Simulation summary

## orthorhombic Lu3Ir (Pnma), r²SCAN geometry, c < a < b setting
r²SCAN results
resistivity–mean free path product for transport along a, constant-λ approximation: 30.2 ×10⁻¹⁶ Ω m²
(ρ₀λ)_b, constant mean free path: 26.0 ×10⁻¹⁶ Ω m²
(ρ₀λ)_c, constant mean free path: 26.3 ×10⁻¹⁶ Ω m²
product of bulk resistivity and electron mean free path ρ_0λ (constant λ, conductivity averaged over directions): 27.4 ×10⁻¹⁶ Ω m²

## cubic Pt3Ga7 (Im-3m), after r2SCAN structural relaxation
r2SCAN + spin-orbit coupling results
ρ₀λ product (constant mean free path approximation): 18.2 ×10⁻¹⁶ Ω m²

## IrIn2 (Fddd), r2SCAN structure, axes a < b < c
r²SCAN results
resistivity–mean free path product for transport along a, constant-λ approximation: 11.9 ×10⁻¹⁶ Ω m²
(ρ₀λ)_b, constant mean free path: 15.9 ×10⁻¹⁶ Ω m²
(ρ₀λ)_c, constant mean free path: 15.4 ×10⁻¹⁶ Ω m²
product of bulk resistivity and electron mean free path ρ_0λ (constant λ, conductivity averaged over directions): 14.2 ×10⁻¹⁶ Ω m²

## hexagonal BaPtSb (P-6m2), after r2SCAN structural relaxation
r2SCAN + spin-orbit coupling results
remark: without dispersion, so weakly bound layers or chains may lie too far apart
resistivity–mean free path product for transport along a, constant-λ approximation: 13.1 ×10⁻¹⁶ Ω m²
(ρ₀λ)_c, constant mean free path: 65.6 ×10⁻¹⁶ Ω m²
product of bulk resistivity and electron mean free path ρ_0λ (constant λ, conductivity averaged over directions): 17.9 ×10⁻¹⁶ Ω m²

## tetragonal LaRu4B4 (P4_2/n), after r2SCAN structural relaxation
GGA-PBEsol results
resistivity–mean free path product for transport along a, constant-λ approximation: 21.4 ×10⁻¹⁶ Ω m²
(ρ₀λ)_c, constant mean free path: 14.3 ×10⁻¹⁶ Ω m²
product of bulk resistivity and electron mean free path ρ_0λ (constant λ, conductivity averaged over directions): 18.4 ×10⁻¹⁶ Ω m²

## NiAs-type IrSn, after r2SCAN structural relaxation
r²SCAN results
resistivity–mean free path product for transport along a, constant-λ approximation: 9.97 ×10⁻¹⁶ Ω m²
(ρ₀λ)_c, constant mean free path: 14.6 ×10⁻¹⁶ Ω m²
product of bulk resistivity and electron mean free path ρ_0λ (constant λ, conductivity averaged over directions): 11.1 ×10⁻¹⁶ Ω m²

## tetragonal SrSnP (P4/nmm), after r2SCAN structural relaxation
GGA-PBEsol results
remark: without dispersion, so weakly bound layers or chains may lie too far apart
resistivity–mean free path product for transport along a, constant-λ approximation: 19.9 ×10⁻¹⁶ Ω m²
(ρ₀λ)_c, constant mean free path: 76.4 ×10⁻¹⁶ Ω m²
product of bulk resistivity and electron mean free path ρ_0λ (constant λ, conductivity averaged over directions): 26.4 ×10⁻¹⁶ Ω m²

## tetragonal Sc2Au2Sn (P4/mbm), after r2SCAN structural relaxation
GGA-PBEsol results
resistivity–mean free path product for transport along a, constant-λ approximation: 39.7 ×10⁻¹⁶ Ω m²
(ρ₀λ)_c, constant mean free path: 8.81 ×10⁻¹⁶ Ω m²
product of bulk resistivity and electron mean free path ρ_0λ (constant λ, conductivity averaged over directions): 18.3 ×10⁻¹⁶ Ω m²

## TiP-type zirconium monoarsenide, after r2SCAN structural relaxation
LAK results
resistivity–mean free path product for transport along a, constant-λ approximation: 23.4 ×10⁻¹⁶ Ω m²
(ρ₀λ)_c, constant mean free path: 39.7 ×10⁻¹⁶ Ω m²
product of bulk resistivity and electron mean free path ρ_0λ (constant λ, conductivity averaged over directions): 27.1 ×10⁻¹⁶ Ω m²

## ScGe2 (Cmcm), r2SCAN structure, axes c < a < b
r²SCAN results
resistivity–mean free path product for transport along a, constant-λ approximation: 12.9 ×10⁻¹⁶ Ω m²
(ρ₀λ)_b, constant mean free path: 19.4 ×10⁻¹⁶ Ω m²
(ρ₀λ)_c, constant mean free path: 9.55 ×10⁻¹⁶ Ω m²
product of bulk resistivity and electron mean free path ρ_0λ (constant λ, conductivity averaged over directions): 12.8 ×10⁻¹⁶ Ω m²

## BaPd2As2 (P4/mmm), r2SCAN structure
HSE results
resistivity–mean free path product for transport along a, constant-λ approximation: 19.5 ×10⁻¹⁶ Ω m²
(ρ₀λ)_c, constant mean free path: 34.2 ×10⁻¹⁶ Ω m²
product of bulk resistivity and electron mean free path ρ_0λ (constant λ, conductivity averaged over directions): 22.8 ×10⁻¹⁶ Ω m²

## lacunar spinel GaNb4S8, after r2SCAN structural relaxation
r²SCAN results
ρ₀λ product (constant mean free path approximation): 43.8 ×10⁻¹⁶ Ω m²

## Zr3Hg (Pm-3n), r2SCAN structure
GGA-PBEsol results
ρ₀λ product (constant mean free path approximation): 15.9 ×10⁻¹⁶ Ω m²

## hexagonal vanadium diboride
HSE results
remark: not checked against measurements; this method has a lower state, which isn't used
resistivity–mean free path product for transport along a, constant-λ approximation: 8.60 ×10⁻¹⁶ Ω m²
(ρ₀λ)_c, constant mean free path: 6.20 ×10⁻¹⁶ Ω m²
direction-averaged ρ₀λ product (constant mean free path approximation): 7.62 ×10⁻¹⁶ Ω m²

## BaPd2Sb2 (P4/nmm), r2SCAN structure
LAK results
resistivity–mean free path product for transport along a, constant-λ approximation: 12.6 ×10⁻¹⁶ Ω m²
(ρ₀λ)_c, constant mean free path: 65.3 ×10⁻¹⁶ Ω m²
product of bulk resistivity and electron mean free path ρ_0λ (constant λ, conductivity averaged over directions): 17.2 ×10⁻¹⁶ Ω m²

## Heusler MgNi2In (Fm-3m)
HSE results
remark: not checked against measurements; this method has a lower state, which isn't used
ρ₀λ product (constant mean free path approximation): 7.60 ×10⁻¹⁶ Ω m²

## fluorite-type LuH2 (Fm-3m), r2SCAN structure
LAK results
ρ₀λ product (constant mean free path approximation): 13.9 ×10⁻¹⁶ Ω m²

## TiAl3-type TaNi3
TASK results
remark: not checked against measurements
resistivity–mean free path product for transport along a, constant-λ approximation: 12.7 ×10⁻¹⁶ Ω m²
(ρ₀λ)_c, constant mean free path: 14.9 ×10⁻¹⁶ Ω m²
direction-averaged ρ₀λ product (constant mean free path approximation): 13.4 ×10⁻¹⁶ Ω m²

## tetragonal YNi2P2 (I4/mmm), after r2SCAN structural relaxation
GGA-PBEsol results
resistivity–mean free path product for transport along a, constant-λ approximation: 16.9 ×10⁻¹⁶ Ω m²
(ρ₀λ)_c, constant mean free path: 12.5 ×10⁻¹⁶ Ω m²
product of bulk resistivity and electron mean free path ρ_0λ (constant λ, conductivity averaged over directions): 15.1 ×10⁻¹⁶ Ω m²

## La3Sn5 (Cmcm), r2SCAN structure, axes b < a < c
r²SCAN results
resistivity–mean free path product for transport along a, constant-λ approximation: 30.3 ×10⁻¹⁶ Ω m²
(ρ₀λ)_b, constant mean free path: 33.2 ×10⁻¹⁶ Ω m²
(ρ₀λ)_c, constant mean free path: 21.2 ×10⁻¹⁶ Ω m²
product of bulk resistivity and electron mean free path ρ_0λ (constant λ, conductivity averaged over directions): 27.2 ×10⁻¹⁶ Ω m²

## rhombohedral Ta2Be17 (R-3m), after r2SCAN structural relaxation
LAK results
resistivity–mean free path product for transport along a, constant-λ approximation: 16.4 ×10⁻¹⁶ Ω m²
(ρ₀λ)_c, constant mean free path: 14.4 ×10⁻¹⁶ Ω m²
product of bulk resistivity and electron mean free path ρ_0λ (constant λ, conductivity averaged over directions): 15.7 ×10⁻¹⁶ Ω m²

## hexagonal ScCd3 (P6_3/mmc), after r2SCAN structural relaxation
r2SCAN + spin-orbit coupling results
resistivity–mean free path product for transport along a, constant-λ approximation: 15.2 ×10⁻¹⁶ Ω m²
(ρ₀λ)_c, constant mean free path: 13.2 ×10⁻¹⁶ Ω m²
product of bulk resistivity and electron mean free path ρ_0λ (constant λ, conductivity averaged over directions): 14.5 ×10⁻¹⁶ Ω m²

## cubic In3S4 (Fd-3m), after r2SCAN structural relaxation
HSE results
ρ₀λ product (constant mean free path approximation): 23.9 ×10⁻¹⁶ Ω m²

## hexagonal Zr5CSb3 (P6_3/mcm), after r2SCAN structural relaxation
LAK results
resistivity–mean free path product for transport along a, constant-λ approximation: 34.5 ×10⁻¹⁶ Ω m²
(ρ₀λ)_c, constant mean free path: 18.4 ×10⁻¹⁶ Ω m²
product of bulk resistivity and electron mean free path ρ_0λ (constant λ, conductivity averaged over directions): 26.7 ×10⁻¹⁶ Ω m²